DFT results

gas-phase dissociation InMe(O2CH)⁺ → InMe⁺ + O2CH by ωB97M-V//ωB97X-D3(BJ) (remark: not checked against measurements) -> energy of dissociation at 0 K 3.71 eV
Cl adsorbed on the clean m-WO3(001) surface, at an adsorbate coverage of 0.92 per square nanometre by RPBE-D3//r²SCAN+rVV10 (remark: not checked against measurements) -> adsorption energy, defined as E(adsorbate/surface) − E(surface) − E(free adsorbate) -0.36 eV, E(adsorbate/surface) − E(surface) − ½E(Cl2) 0.93 eV
[In(CH3N5)(OH)(H2O)4]2+ = [In(CH3N5)(OH)2(H2O)3]+ + H+ (aqueous), ligand, in any protonation state: 5-aminotetrazolate by r²SCAN-D4/SMD//B3LYP-D4 with 12 explicit outer waters (remark: the same calculation in ωB97M-V/SMD missed its lab check; the method's mean absolute error on like measurements is 2.6 log units) -> negative base-10 logarithm of the acid dissociation constant at 25 °C 5.2
bare Pt(111), reaction HfCl4 → HfCl3* + Cl* at a full inhibitor layer of bis(dimethylamino)dimethylsilane (bound by SiMe2(NMe2)2 → SiC6H17N2* + ½ H2; 1.2 per nm²), less one molecule per cell,, 1.67 nm² cell by r²SCAN+rVV10 (remark: not checked against measurements; an unconfirmed saddle) -> ΔE‡ relative to the separated reactants -2.02 eV, activation energy from the adsorbed state 0.46 eV, shift of the transition-state energy by the inhibitor, inhibited less uninhibited surface, each at its best site -0.34 eV
F-terminated Si(100)-(2×1), one F per dimer atom, etch step (*Si)2(*SiF)Si• + HBr(g) → (*Si)2(*SiF)SiBr + H(g) (the dangling bond taking Br from HBr), 1.18 nm² supercell by RPBE//r²SCAN+rVV10 (remark: r2SCAN+rVV10 missed its lab check on barriers; semilocal DFT tends to lower or remove radicals' barriers) -> activation barrier relative to the adsorbed state 0.61 eV, saddle-point energy relative to the separated reactants 0.73 eV, Ea,rev (from the adsorbed products) 0.07 eV, overall activation energy with desorption included, taken as the largest climb from any state to a later one 0.73 eV
(010) slab in vacuum with 3 cation layers cleaved from bulk θ-Al2O3 (space group C2/m), Miller indices referred to a 11.8 × 2.9 × 5.6 Å cell, clean surface by r²SCAN on r²SCAN+rVV10 geometries (remark: not checked against measurements) -> energy of the crystal that it was cut from relative to the bulk α (corundum, R-3c) phase 54.6 meV per cation
amorphous In2O3, 108 O atoms, defect-free, quenched sample 3 by r2SCAN (remark: not checked against measurements; a learned potential made the glass) -> average initial-state O 1s binding energy shift of the 40 atoms coordinated by 3 In, relative to the average over all O atoms -0.23 eV, average initial-state O 1s binding energy shift of the 67 atoms coordinated by 4 In, relative to the average over all O atoms 0.13 eV
clean Cu(111) surface, reaction RuCp2 → C10H9Ru* + H* (by C-H scission; RuCp2 = bis(cyclopentadienyl)ruthenium) at a full inhibitor layer of acetylacetone (enol) (bound by Hacac → C5H7O2* + ½ H2; 2.7 per nm²), surface cell area 1.48 nm² by r²SCAN+rVV10 (remark: the inhibitors move aside, over an unknown barrier) -> reacting C···H separation at the transition state 1.64 angstrom, reacting H···Cu separation at the transition state 1.90 angstrom, reacting C···Cu separation at the transition state 2.01 angstrom
lone Fe atom on a free-standing graphene sheet with a 555777-type double vacancy, relaxed adsorption geometry by r²SCAN+rVV10 (remark: this method missed its lab check) -> out-of-plane distance from the centre plane of the sheet 1.43 angstrom
Ir 6-atom cluster supported on TiN(111) with a complete NH layer occupying the next layer of N sites, lowest-energy isomer identified, without surface reaction by RPBE (remark: the same calculation in r2SCAN+rVV10 missed its lab check; a larger cell may hold a lower, longer shape; an idealized termination) -> per-atom energy with the bulk metal as zero 2.52 eV, Eb/n relative to isolated gas-phase atoms (positive = bound) 4.01 eV
perovskite SrTiO3 with 1 Ti replaced by Zr in a supercell of 4 formula units, monodomain P4 phase in a (001) film, misfit strain um = -3%, pseudocubic axes a ≤ b, constant-strain conditions, T = 0 K by LDA (remark: the same calculation in r2SCAN+rVV10 missed its lab check; for one orientation of the dopants; the cell is polar, so this may be a frozen ferroelectric's response; omits the quantum motion that keeps real SrTiO3 non-polar) -> large-signal out-of-plane permittivity over ±1 MV/cm 40.2, out-of-plane polarization change ΔP⊥ under a field of 1 MV/cm applied in the stiffer sense 3.38 μC/cm2, out-of-plane energy storage density at 1 MV/cm (stiffer polarity) 1.68 J/cm³
CHCHC on Rh(111) with 7.9 preadsorbed O atoms per nm², supercell area of 1.01 nm² by RPBE//rev-vdW-DF2 (remark: the same calculation in rev-vdW-DF2 missed its lab check on clean surfaces; the layer rearranges into a higher form than its reference, and a lower one may exist; the search may have missed a lower arrangement of the layer) -> formation energy referenced to gas-phase CH4 and H2 6.03 eV, E_ads − E_ads(clean surface), positive if weaker 1.79 eV
single interstitial Rh atom in a-HfO2, in charge state 0, mean value across supercells by r2SCAN (remark: a learned potential made the glass) -> Q_Bader(Rh) at the saddle point of the migration path 0.15 e, total magnetic moment at the transition state of migration 1 μB, nearest-neighbour distance of Rh at the migration saddle point 2.06 angstrom, glass strain energy at the top of the migration barrier 1.28 eV
Hacac adsorbed on Sc/Si-terminated ScSi(010) (axes c < a < b), Hacac: acetylacetone (enol) by detailed balance with unit sticking on optB88-vdW//rev-vdW-DF2 (remark: the same calculation in rev-vdW-DF2 missed its lab check on binding energies; the program warned about an electronic state) -> base-10 logarithm of the desorption rate constant in s⁻¹ at 200 °C -12.2, base-10 logarithm of the desorption rate constant in s⁻¹ at 300 °C -6.8, base-10 logarithm of the desorption rate constant in s⁻¹ at 400 °C -3.1
hydroxylated SiO2(101) in the α-cristobalite phase with 4.9 single (Q³) silanol sites per nm², reaction aniline → NHPh* + H* (by N-H scission, opening one of the surface's Si-O bonds), surface cell area 1.63 nm² by optB88-vdW//r²SCAN+rVV10 (remark: r2SCAN+rVV10 missed its lab check on barriers) -> activation energy from the adsorbed state 2.13 eV, ΔE‡ relative to the separated reactants 1.19 eV
an isolated pair of neutral Ca and Cd atoms, lowest electronic state found, head-on collision, by centre-of-mass energy by scalar-relativistic ωB97M-V (remark: not checked against measurements) -> minimum internuclear distance at a collision energy of 1 eV 2.629 angstrom, minimum internuclear distance at a collision energy of 3 eV 2.239 angstrom, minimum internuclear distance at a collision energy of 10 eV 1.771 angstrom, minimum internuclear distance at a collision energy of 30 eV 1.415 angstrom, minimum internuclear distance at a collision energy of 100 eV 1.085 angstrom, minimum internuclear distance at a collision energy of 300 eV 0.826 angstrom
hydroxylated m-HfO2(-111) slab with 2.3 singly coordinated and 2.3 bridge-bonded OH groups per nm² of surface, Mo atom (in Cl3MoO; bonded to O and 3 Cl, and to 2 O of the surface) of the adsorbed product of the step O-H* + MoOCl4 → O-MoOCl3* + HCl, surface concentration Γ = 0.76 nm⁻² by r²SCAN on r²SCAN+rVV10 geometries (remark: the product may have lower forms) -> initial-state Bader charge of Mo (no core hole) 2.53 e
rhombohedral ZnInGaO4 in R3m, antimony substituting for indium (Sb_In), ordered host, defect charge +2, defect density 1E20/cm³, carrier scattering of phonons omitted, direction-averaged by HSE06 (partly with r²SCAN force constants) + T-matrix and Boltzmann transport (remark: the same calculation in r2SCAN missed its lab check on dopants that give free carriers; the real, disordered material conducts heat much less well) -> κ_lat at 300 K with the defects modeled as pure mass disorder 25.4 W/mK
wurtzite AlN with Zn on 16.7% of the cation sites and Hf on 16.7% of the cation sites, (0001) film at +1% biaxial strain, one quasi-random Al32Zn8Hf8N48 cell by PBEsol (remark: not checked against measurements) -> lattice constant a 3.251 angstrom, lattice parameter c 5.002 angstrom
ZnO, nitrogen substituting for oxygen (N_O), charge +2, spin 1/2, about Cs symmetry, nucleus: O with 4 Zn at 1.96 to 1.99 Å, 3.28 Å from the atom with the most spin, mean of 2 alike by DD-PBE0 on HSE06 geometries (remark: this charge is never the stable one) -> isotropic ¹⁷O hyperfine constant A_iso -8.30 MHz, oxygen-17 anisotropic hyperfine constant b, defined by A∥ = a + 2b -3.04 MHz, nuclear quadrupole coupling constant of ¹⁷O -0.68 MHz, integrated spin magnetization in the atom's Voronoi volume 0.017 electrons
Mo(110) with 3.6 Cl/nm² on the terrace, etch step *MoOCl2 + *Cl → MoOCl3(g) (the Mo is an adatom, and takes Cl from the terrace), 1.12 nm² supercell by r²SCAN+rVV10 (remark: not checked against measurements; the open-shell product is less sure) -> reaction energy including product desorption 6.13 eV
zinc-blende GeSi, yttrium substituting for silicon (Y_Si), ordered structure, charge state +1, off-center Y, free-carrier scattering neglected, defect concentration 1 × 10²⁰ cm⁻³ by r²SCAN + T-matrix and Boltzmann transport (remark: this method missed its lab check on dopants that give free carriers; rough, as its electronic state depends on the k-points; the real, disordered material conducts heat much less well; sensitive to a small gap between the defect's levels) -> mean defect scattering rate of 0.5 THz phonons 0.081 ns⁻¹, mean defect scattering rate of 1 THz phonons 1.9 ns⁻¹, mean defect scattering rate of 1.5 THz phonons 220 ns⁻¹, mean defect scattering rate of 2 THz phonons 96 ns⁻¹, mean defect scattering rate of 3 THz phonons 130 ns⁻¹, mean defect scattering rate of 4 THz phonons 110 ns⁻¹
TiAl3 in I4/mmm, Mg migration by the vacancy mechanism, on Al's site, paired with a vacancy of Al by RPBE on r²SCAN geometries (remark: not checked against measurements; an upper bound; activation energies built on it missed their lab check) -> Em in the (001) plane 1.18 eV, upper bound on the barrier to 3D long-range migration, Em 1.61 eV, highest transition-state energy among the impurity hops, referenced to the ground-state impurity–vacancy complex 0.91 eV
aqueous cleavage of the Si-H bond of SiH(SiH3)2-H (a cluster model of silicon) by acid hydrolysis with H3O⁺, 3 additional explicit water molecules, 1 M etchant, direct pathway without adduct formation by DLPNO-CCSD(T)/CBS//B3LYP-D4 plus ωB97M-V/SMD solvation (remark: this method missed its lab check; the change with temperature is unreliable; probably too high, as the hydronium must stay beside the bond) -> log10(k_Eyring/s⁻¹) per bond at 80 °C with 1 mol/L etchant -10.9, log10(k_Eyring/s⁻¹) per bond at 160 °C with 1 mol/L etchant -8.2
aqueous [Zn(C3H2O4)(H2O)4], octahedral, singlet, ligand bound by 2 carboxyl O; ligand, in any protonation state: malonate by B3LYP-D4/C-PCM with no outer waters -> shortest Zn–ligand bond distance among the carboxyl O donors 2.034 angstrom, longest Zn–O coordination bond length to a carboxyl donor atom 2.040 angstrom, shortest bond distance between zinc and an aqua ligand 2.155 angstrom, longest Zn–OH2 bond length 2.190 angstrom
homonuclear pair of neutral xenon atoms in isolation, lowest-energy state found, ratio of the interatomic potential to the unscreened nuclear repulsion by scalar-relativistic r²SCAN (remark: this method missed its lab check on noble gases' repulsion below 80 eV) -> screening function at an interatomic distance of 0.8 Å 0.0157, screening function at an interatomic distance of 0.9 Å 0.0116, screening function at an interatomic distance of 1 Å 0.00855, screening function at an interatomic distance of 1.1 Å 0.00647, screening function at an interatomic distance of 1.2 Å 0.00501, screening function at an interatomic distance of 1.3 Å 0.00393
cubic MgO (110) slab model (rock salt, Fm-3m, 10 cation layers, no substrate), nothing adsorbed on either face by PBEsol on r²SCAN+rVV10 geometries (remark: not checked against measurements) -> surface energy (mean of both faces) 2.37 J/m², energy relative to the bulk rock salt (Fm-3m) phase 365.9 meV per cation, absolute difference in E_vac between the top and bottom surfaces 0.00 eV
one arsenic atom incorporated on the silicon sublattice in the outermost plane of the silicon-terminated (011) face of PtSi, crystal axes b, a, c in order of increasing length by rev-vdW-DF2 -> perpendicular height of arsenic measured from the outermost atoms of the clean surface 0.21 angstrom, off-centre displacement of the arsenic atom 0.21 angstrom, distance between As and the closest Pt atom 2.57 angstrom, distance between As and the closest Si atom 2.85 angstrom, q_Bader(As) 0.21 e, maximum atomic displacement d_max in the host 0.05 angstrom
2H-MoSe2 in P63/mmc, carbon substituting for selenium (C_Se) by DD-RSH-CAM -> (−/0) thermodynamic transition level above the valence band edge 0.83 eV, (−/0) thermodynamic transition level below the conduction band edge 0.55 eV
gaseous TaFCl3, name: trichlorofluorotantalum by ωB97M-V without VV10//ωB97X-D3(BJ) -> electric dipole moment 0.32 D
GaN, cobalt substituting for gallium (Co_Ga), S = 3/2 center, net charge -1, symmetry ~C3v by r²SCAN on HSE06 geometries -> spin population summed over all Co atoms 2.56 electrons, spin population summed over all Ga atoms 0.06 electrons, spin population summed over all N atoms 0.38 electrons
Pt(MeCp)Me3 adsorbed on Ru(0001), with a quarter layer of O in hcp hollows (2×2), molecular adsorption, coverage 0.99 nm⁻² by r²SCAN+rVV10 (remark: partly dissociated, with a bond stretched by over 18%) -> deformation energy of the surface 0.15 eV, adsorbate preparation energy 3.11 eV, interaction energy (E_int) of the distorted fragments, adsorbate and surface -4.67 eV, non-local van der Waals contribution to the adsorption energy -1.06 eV